Computed values

We ran HSE06-D3(BJ)//r²SCAN+rVV10 with a CCSD(T) cluster correction on the etch step (*NH)SiF(CH3)2 + HF(g) + NH3(g) → *NH2 + NH3(g) + SiF2(CH3)2(g) (HF breaking the last Si-N back bond, with NH3 as the proton's relay) on α-cristobalite SiO2(101) with 4.9 single silanols per nm² (1.63 nm² cell) (remark: r2SCAN+rVV10 missed its lab check on barriers; a higher saddle may lie on the way) and found that its transition state energy E_TS referenced to the free reactants is -0.75 eV and its backward barrier from the surface-bound products is 0.45 eV.
We ran LAK on r²SCAN geometries on a Ga atom (bonded to 4 O; to 5 O without the defect; 2.44 Å from the defect) at an O vacancy holding one H (charge +1; as H on metal; the missing O was bonded to 1 Ga and 2 Zn; nearest metals Zn at 1.7 Å, Zn at 1.9 Å, Ga at 2.4 Å, Zn at 2.8 Å and Zn at 2.8 Å) in a-GaZnO (Ga:Zn = 1:5) (remark: such values missed their lab check; a learned potential made the glass) and found that its ⁷¹Ga C_Q is 18.3 MHz.
When Zn-Si co-doped wurtzite GaN with 8.33% Zn and 8.33% Si on the cation sites (uniform switching path through layered-hexagonal, (0001) film, ε_biax = -2%, one quasirandom Ga40Zn4Si4N48 cell) is calculated with HSE06 on r²SCAN+rVV10 geometries, the calculated E_g (at the transition state) is 2.95 eV.
When an O atom (bonded to 1 In, 1 Ga and 2 Zn at 1.92 to 2.15 Å) in amorphous In-Ga-Zn-O (In:Ga:Zn = 5:1:6) (quenched structure 6, no defects) is calculated with LAK on r²SCAN geometries (remark: such values missed their lab check; a learned potential made the glass), the ¹⁷O QCC (C_Q) is -1.97 MHz.
We ran PBEsol ΔSCF on r²SCAN+rVV10 geometries on a C atom (in C5H15N2Sn; bonded to 3 H and Sn) of the adsorbed product of the step O-H* + SnMe(NMe2)3 → O-SnMe(NMe2)2* + HNMe2 on hydroxylated wurtzite ZnO(0001) with a bridging OH density of 5.6 × 10¹⁴ cm⁻² (at a coverage of 0.92/nm²) (remark: its lab check passed, but had no case like this; the slab has an unscreened polarization field; the slab's own field lowers the top's lines by roughly 0.2 eV against the substrate's; the product may have lower forms) and found that its BE(C 1s) relative to E_vac of the surface prior to adsorption (single-line experimental calibration) is 286.97 eV.
We ran HISS on an oxygen self-interstitial (O_i) in MgO (magnesium oxide) (N↑ − N↓ equivalent to 1 μB at q = -1 and 0 μB at q = -2) (remark: one charge is never the lowest (negative U); one vibration describes it poorly; such barriers missed their lab check, and real ones can be far lower) and found that its electron capture barrier E_b (classical, CCD, initial charge state q = -1) is 0.03 eV, its Marcus barrier for electron capture in charge state -1 is 0.01 eV and its Marcus barrier for valence-band hole capture by the -2 charge state is 0.56 eV.
We ran ωB97X-D3(BJ) on the gas-phase reaction MoO2(acac)2 + SiH(NH2)3 → MoH(O)2(acac) + Si(NH2)3(OC(CH3)(CHC(O)(CH3))) (second reactant: a molecular model of a hydride on nitride; surface modeled: silicon nitride; acac: acetylacetonate) and found that its length of the first reactant's molybdenum–oxygen bond undergoing reaction is 2.00 Å, its first-reactant Mayer bond order for the Mo–O bond that undergoes reaction is 0.95, its q_Hirshfeld(Mo) in the first reactant is 0.93 e, its bond distance d(Si–H) (reactant 2, reacting bond) is 1.49 Å, its Mayer bond order (MBO) of the reactive Si–H bond in the second reactant is 0.95 and its Hirshfeld charge on Si in the second reactant is 0.42 e.
We ran hybrid DFT (HSE06) on the zinc–germanium complex (ZnAl–GeAl) in alpha-Al2O3 (charge -1, spin 1/2, about C3 symmetry, nucleus: O with 2 Al at 1.83 Å, 1 Ge at 1.99 Å and 1 Zn at 2.22 Å, 1.99 Å from the atom with the most spin, mean of 3 alike) (remark: this charge is never the stable one) and found that its Fermi contact hyperfine coupling a_iso of ¹⁷O is -57.6 MHz, its ¹⁷O dipolar hyperfine coupling T (A∥ = a_iso + 2T) is -9.88 MHz, its ¹⁷O C_Q is 3.15 MHz, its quadrupole asymmetry parameter is 0.62, its net unpaired spin inside the atomic Voronoi polyhedron is 0.059 electrons and its spin-up minus spin-down s occupation in the atom's PAW sphere is 0.006 electrons.
When the net deposition reaction 5Ti(C6H6)2(g) + 3Si2H6(g) = Ti5Si3(s) + 10C6H6(g) + 3H2(g) + 3SiH4(g) is calculated with rev-vdW-DF2 (remark: this method missed its lab check, putting depositions too far uphill), the electronic energy of reaction is -6.57 eV, the ΔG_rxn (200 °C, each gas at 1 bar) is -11.20 eV, the ΔG_rxn (300 °C, each gas at 1 bar) is -12.15 eV and the ΔG_rxn (400 °C, each gas at 1 bar) is -13.08 eV.
When (0001) cleavage with Ta replacing Ru atoms at the fracture plane in hexagonal Ru [P63/mmc, No. 194] (Ta areal density 15.79 nm⁻², i.e. 1 per 2D primitive cell, uncharged cell, interlayer spacing 2.13 Å at the cut) is calculated with DFT (r2SCAN) (remark: may be of another magnetic state), the decohesion energy without relaxation at a separation of 0.25 Å beyond the equilibrium interplanar spacing is 0.420 J/m², the decohesion energy without relaxation at a separation of 0.45 Å beyond the equilibrium interplanar spacing is 1.105 J/m², the decohesion energy without relaxation at a separation of 0.57 Å beyond the equilibrium interplanar spacing is 1.566 J/m², the decohesion energy without relaxation at a separation of 0.65 Å beyond the equilibrium interplanar spacing is 1.875 J/m², the decohesion energy without relaxation at a separation of 0.9 Å beyond the equilibrium interplanar spacing is 2.787 J/m² and the decohesion energy without relaxation at a separation of 1.4 Å beyond the equilibrium interplanar spacing is 4.158 J/m².
We ran HSE06 on r²SCAN geometries on an In atom (bonded to 6 O; 3.89 Å from the defect) at interstitial H (charge -1; as H on metal; nearest metals Zn at 1.6 Å, Zn at 1.8 Å, In at 2.6 Å, Ga at 3.1 Å and Ga at 3.4 Å) in amorphous In-Ga-Zn-O (In:Ga:Zn = 2:3:1) (remark: such values missed their lab check, which had only other elements; a learned potential made the glass; usually not the lowest form at this charge; includes a lasting rearrangement of the glass) and found that its ¹¹⁵In quadrupolar coupling constant C_Q is -96 MHz.
We ran transition-state theory on r²SCAN+rVV10 on one Si guest atom on free-standing monolayer 1H-WS2 with a top-and-bottom pair of V_S (closest possible) (remark: not checked against measurements; bonds of the sheet break open; rough, by a factor of ten or more; no tunnelling) and found that its log10 of the hopping rate in 1/s over the barrier through the sheet, from the landing position at 25 °C is -36.9, its base-10 logarithm of the rate prefactor in s⁻¹ for passing through the sheet from the landing position, T = 25 °C is 12.8, its log10 of the hopping rate in 1/s over the barrier through the sheet, from the landing position at 400 °C is -9.2 and its base-10 logarithm of the rate prefactor in s⁻¹ for passing through the sheet from the landing position, T = 400 °C is 12.8.
We ran harmonic transition-state theory on rev-vdW-DF2 on the reaction SiH3CH3* → CH3* + SiH3* on Si-terminated CoSi2(111) precovered with 0.7 iPr-dad per nm² (1.49 nm² cell, iPr-dad: 1,4-diisopropyl-1,4-diazabutadiene) (remark: this method missed its lab check on clean surfaces' barriers) and found that its log10 of the forward rate constant in s⁻¹ at 200 °C is -8.5, its log10 of the forward rate constant in s⁻¹ at 300 °C is -5.0, its log10 of the forward rate constant in s⁻¹ at 400 °C is -2.6, its log10 of the reverse rate constant in s⁻¹ at 300 °C, per site at unit coverages is -10.2 and its log10 of the reactive uptake coefficient at 300 °C, excluding site blocking by the layer is -16.9.
We ran PBEsol on rescaled r²SCAN geometries on an unsupported 4.94-nm-thick nanosheet with (110) faces, made of cubic W [Im-3m, No. 229] (22 atomic layers thick, [001] transport direction, T = 300 K) (remark: not checked against measurements) and found that its ballistic-limit G/W is 64.8 G₀/nm, its ballistic Landauer conductance per cross-sectional area G/A is 1.02 ×10¹⁵ S/m², its ratio of ballistic conductance per cross-sectional area to that of the bulk is 1.03 and its bulk-normalized conductivity (CRTA, same τ as bulk) is 0.948.
We ran r²SCAN+rVV10//rev-vdW-DF2 on MoF5* + Zn* → MoF4* + ZnF* on Mo(110) predosed to 14.3 Zn per nm² (surface cell area 1.12 nm²) (remark: the same calculation in rev-vdW-DF2 missed its lab check on clean surfaces' barriers; the saddle has no imaginary mode on a rigid slab; the barrier may be too low, as DFT didn't follow the whole path; a lower minimum lies just before the saddle; DFT didn't follow the whole path; the top lies below the separated reactants or products) and found that its E_act vs. separately adsorbed reactants is -0.06 eV.
We ran ωB97X-D3(BJ) on the protonolysis reaction WHCl4(g) + H2(g) → WH2Cl3(g) + HCl(g) and found that its length of the first reactant's tungsten–chlorine bond undergoing reaction is 2.25 Å, its first-reactant Mayer bond order for the W–Cl bond that undergoes reaction is 1.18, its q_Hirshfeld(W) in the first reactant is 0.49 e, its H-H bond length (reacting bond, second reactant) is 0.76 Å and its Mayer bond index of the reacting H–H bond of the second reactant is 1.00.
We ran PBEsol on r²SCAN+rVV10 geometries on ferroelectric orthorhombic (Pca2_1) ZrO2(111) sandwiched between short-circuited Ag(111) electrodes (6 cation layers thick, fcc Ag strained to match the film, abrupt interfaces, single domain, polarization referenced to cubic fluorite) (remark: not checked against measurements; the electrode is strained by up to 6.2%) and found that its normal component of the electric field within the film (negative if directed against the polarisation) is -3.2 MV/cm.
When the reaction N-H* + In(NMe2)3 → N-In(NMe2)2* + HNMe2 (first ligand exchange) on β-Si3N4(0001) surface with 6.0 NH2/nm² and 6.0 NH/nm² (1.50 nm² supercell) is calculated with HSE06-D3(BJ)//r²SCAN+rVV10 (remark: not checked against measurements), the reactant adsorption energy (negative if bound) is -1.53 eV, the final-state energy with the by-product desorbed, referenced to the isolated reactants is -1.33 eV, the ΔE_rxn (separated reactants → separated products, best site found) is -1.62 eV, the pre-desorption reaction energy E_rxn (vs. separated reactants) is -1.86 eV and the volatile by-product desorption energy is 0.53 eV.
When an O atom (neighbours Ga at 1.95 Å (which has 5 O), Ga at 2.10 Å (5 O), In at 2.14 Å (5 O), In at 2.17 Å (6 O); 2.45 Å from the defect) at an O vacancy (charge 0; the missing O was bonded to 1 In, 2 Ga and 1 Zn; nearest metals Ga at 1.5 Å, Zn at 1.7 Å, Ga at 2.3 Å, In at 2.3 Å and Ga at 3.5 Å) in amorphous In-Ga-Zn-O (In:Ga:Zn = 1:4:1) is calculated with LAK ΔSCF on r²SCAN geometries (remark: not checked against measurements; a learned potential made the glass), the O 1s BE shift vs. mean O BE of the defect-free film is 0.24 eV.
We ran LAK on r²SCAN geometries on an O atom (bonded to 4 Zn; 2.90 Å from the defect) at interstitial H (charge -1; as H on metal; nearest metals Zn at 1.6 Å, Zn at 1.9 Å, Zn at 2.1 Å, Zn at 3.0 Å and Zn at 3.1 Å) in amorphous In-Zn oxide (In:Zn = 1:5) (remark: such values missed their lab check; a learned potential made the glass; usually not the lowest form at this charge) and found that its ¹⁷O QCC (C_Q) is -1.81 MHz.
We ran DFT (r2SCAN) on an added Cl atom in PtAl2 [Fm-3m] (having taken the site of one Pt, which it pushed off) (remark: not checked against measurements) and found that its defect formation energy relative to the lowest-energy Cl site at the Pt-rich limit where a native defect becomes spontaneous is 0.00 eV, its defect formation energy relative to the lowest-energy Cl site at the Al-rich limit where a native defect becomes spontaneous is 1.36 eV and its relative formation energy of Cl (most stable site = 0) at chemical potentials midway between the two limits is 0.62 eV.
We ran rev-vdW-DF2 on the band of the skeletal bend at Ti bonded to three Ir and three N (one mode per cell) at the reacting site after the step Ti(NMe2)4 → Ti(NMe2)3* + NMe2* on clean Ir(111) surface (cell area 1.0 nm²) (remark: such values missed their lab check in r2SCAN+rVV10; the product may have lower forms) and found that its harmonic frequency is 321 cm⁻¹.
When the zirconium–beryllium complex (ZrGa–BeGa) in β-Ga2O3 (charge +1, spin 1/2, on the Ga site with 4 O at a mean 1.84 Å and the Ga site with 6 O at a mean 2.00 Å, about C1 symmetry, nucleus: O with 1 Be at 1.60 Å and 2 Ga at 1.83 to 1.94 Å, 2.66 Å from the atom with the most spin) is calculated with hybrid DFT (HSE06), the ¹⁷O principal hyperfine coupling constant (smallest in magnitude) is 1.01 MHz, the intermediate-magnitude principal value of the ¹⁷O hyperfine tensor is 1.20 MHz, the ¹⁷O A-tensor eigenvalue of largest magnitude is -12.0 MHz and the core contribution to the ¹⁷O Fermi contact term is 3.43 MHz.
When Cl on O's site in amorphous In-Ga-Zn oxide (In:Ga:Zn = 2:1:1) (at an O site originally bonded to Ga at 1.84 Å, Zn at 1.86 Å, In at 2.14 Å) is calculated with HISS (remark: a learned potential made the glass; not checked against measurements; one site in one model; includes a lasting rearrangement of the glass), the Fermi level, counted upwards from the conduction band minimum, at which the ion takes two electrons and parts into a neutral O vacancy and a distant ion (charge +1) is 0.31 eV.
When cubic RuSi (ruthenium silicide) [Pm-3m, No. 221] (stretched along [211], otherwise unconstrained) is calculated with DFT (r2SCAN) (remark: past the first instability in r2SCAN), the transverse strain ε_[01-1] under an applied tensile strain of 22.5% is -6.3 %, the transverse strain ε_[01-1] under an applied tensile strain of 25% is -7.1 % and the transverse strain ε_[01-1] under an applied tensile strain of 27.5% is -7.8 %.
We ran DFT (r2SCAN) on P on In's site next to P on In's site in zinc-blende InP [F-43m] (charge +2, Cs symmetry, local vibrational mode: the 10th highest of 12 found about its light atoms, in a phonon gap) (remark: the defect has a further local mode, which wasn't calculated; further local modes may be missing; may depend on the cell's size and k-points) and found that its modal kinetic energy fraction (one P at 2.29 Å from the defect P) is 0.02 and its E_kin(atom)/E_kin(mode) for P at 2.28 Å from the defect P (smaller ratio of 2 such atoms) is 0.02.
When a copper dopant on a zirconium site (CuZr) in monoclinic ZrO2 [P21/c, No. 14] (N↑ − N↓ equivalent to 0 μB at q = -1 and 1 μB at q = -2) is calculated with DFT (r2SCAN) (remark: the spin is unsure; this method missed its lab check), the (-/2-) thermodynamic transition level above the valence band edge is 1.23 eV and the (-/2-) thermodynamic transition level below the conduction band edge is 2.92 eV.
When an O vacancy with two H 3.8 and 4.0 Å away (charge +1; as unbonded H and H on metal; the missing O was bonded to 3 Ga; the metals nearest to the vacant site are Ga at 1.7 Å, Ga at 2.1 Å, Ga at 2.5 Å, Ga at 3.0 Å and Ga at 3.4 Å) in amorphous Ga-Zn oxide (Ga:Zn = 5:1) is calculated with LAK on r²SCAN geometries (remark: not checked against measurements; a learned potential made the glass; this form is never the stable one in HSE06), the overall ESR hyperfine broadening from In, Ga and H nuclei (standard deviation σ) is 23.4 mT, the standard deviation of the complete electron paramagnetic resonance line shape from hyperfine coupling to all indium, gallium and hydrogen nuclei but the single largest contributor is 4.9 mT and the unpaired-spin participation ratio relative to the cell size (about 170 atoms) is 0.018.
When the tin–magnesium complex (SnC–MgC) in cubic C [Fd-3m, No. 227] (charge +2, spin 1, about C3v symmetry, nucleus: C with 3 C at 1.50 to 1.51 Å and 1 Sn at 2.01 Å, with the most spin, mean of 3 alike) is calculated with PBEsol on HSE06 geometries (remark: probably depends on the cell's size), the isotropic HFCC for ¹³C is 10.7 MHz, the dipolar ¹³C hyperfine coupling constant T (A∥ = a_iso + 2T) is 10.5 MHz and the net unpaired spin inside the atomic Voronoi polyhedron is 0.177 electrons.
When a Ti atom (in Br3Ti; bonded to 3 Br, and to 3 Ni and Si of the surface) of reacted TiBr4 (split into Br3Ti (on Ni and Si) and Br (on Si)) on bare NiSi(010), in the setting Pnma, whose b is the shortest axis (coverage 0.89 per nm²) is calculated with r²SCAN ΔSCF on r²SCAN+rVV10 geometries (remark: not checked against measurements; the thin slab distorts; the surface is metastable, as it has a lower form; other products may be lower; less sure for a transition metal in a compound), the E_B(Ti 2p3/2) + Φ(adsorbate-free surface) − E_B(Ti 2p3/2 of Ti bonded to 4 Br in gas-phase TiBr4) is -4.58 eV, the initial-state Ti 2p3/2 binding energy shift (vs. Ti bound to 4 Br in gaseous TiBr4, work function of the adsorbate-free surface added) is -1.42 eV and the final-state (FS) term of the Ti 2p3/2 CLS (ref. Ti bound to 4 Br in TiBr4 gas, adsorbate-free surface WF added) is -3.16 eV.
We ran hybrid DFT (HSE06) on an O vacancy near the interface of HfO2/SiO2 on Si(001) (model 2) (a-SiO2, 1.6 Å from interface 3, the 2nd SiO2/HfO2 interface, 1 Hf + 2 Si nearest neighbours) (remark: one site in one model; shallow levels aren't counted) and found that its thermodynamically stable charge state across the entire band gap of Si is 0.00 e.
When BAs (F-43m) with 6.25% of the As atoms replaced by S (2.3×10²¹ cm⁻³) (neutral dopants in a periodic supercell, undoped r2SCAN lattice parameters, without SOC) is calculated with HSE06 on r²SCAN geometries (remark: this method missed its lab check), the m*_e,opt is 0.399 m0 and the unscreened free-carrier plasma energy is 2.81 eV.